First-principles data

Task: estimate the RPBE result for Zn at the coincidence interface of Rh(111) with N-terminated WC-type TaN(0001) (one solute atom per 1.00 nm², matched at 16:13 surface cells, rotated by 13.9°, TaN strained by 1.5% and 1.5%) (remark: not checked against measurements; an idealized interface, with no sites tried inside the TaN).
Answer: energy change on moving the solute from a substitutional site in bulk Rh to the most stable segregation site -0.46 eV

Q: What does r2SCAN meta-GGA give for Sn at the Σ3 (111)[1-10] symmetric tilt grain boundary in fcc Rh (substituting for Rh 2.2 Å from the boundary plane, one solute atom per 0.75 nm²) (remark: this method missed its lab check)?
A: The segregation energy relative to a substitutional site in bulk Rh (negative = favorable segregation) is -0.04 eV.

Q: What does DFT (PBEsol) give for copper at the coincidence-lattice interface between the (111) face of Rh and the (0001) face of Ti (one solute per 1.00 nm² of interface, lattice-matched at 16:13 surface cells with a 13.9° twist, mismatch strain of 1.6% and 1.6% taken up by Ti) (remark: not checked against measurements; an idealized interface, with no sites tried inside the Ti; a lower structure may exist)?
A: The energy change on moving the solute from a substitutional site in bulk Rh to the most stable segregation site is -0.22 eV.

Task: estimate the r2SCAN meta-GGA result for Ni solute at the Rh(111)∥bcc-Ta(110) CSL interface (solute on the most compressed Rh site, 1 solute per 0.75 nm², 6:5 surface-cell match, 19.5° rotation, Ta strained -0.4% and -2.4%) (remark: not checked against measurements; an idealized interface, with no sites tried inside the Ta).
Answer: segregation energy relative to a substitutional site in bulk Rh (negative = favorable segregation) -0.02 eV